Compound  Symmetry  Theory  Remark  CBM effective mass [m_e]
TlKS  P3m1  r2SCAN  -  0.30
ordered Hg₀.₂Zn₀.₈Te  I4̄  r2SCAN  -  0.09
KNaYScS4  P2/m  SOGGA  doubtful  0.67
Be₂Cd₃SeTe₄  I4̄m2  PBEsol+U  -  0.09
BeCsCl₃  C2/m  r2SCAN  -  0.42
AlAgMg₂Te₄  I4̄2m  PBEsol  -  0.14
CsKAgAs  Ama2  PBEsol+D3(BJ)  -  0.71
In₂Ba₃As₂P₂  C2  r2SCAN  -  0.26